{"compound": "the reaction SiCl(CH3)2* → SiClCH3* + CH3* on Cu(111)", "method": "optB88-vdW//rev-vdW-DF2", "remark": "the same calculation in rev-vdW-DF2 missed its lab check", "intrinsic activation energy of the surface step, from the adsorbed reactant [eV]": 1.25}